Calculated properties

WN (space group Pm-3m, #221), V_N–He complex, He next to 5 N
functional: PBEsol on rescaled r²SCAN geometries
remark: not checked against measurements; a site further from the vacancy may bind it more
E_b of interstitial He to the vacancy (no ZPE, E_b > 0 for attraction): 0.03 eV
He–vacancy binding energy (relative to interstitial He, positive for attraction, with r2SCAN ZPE correction): 0.04 eV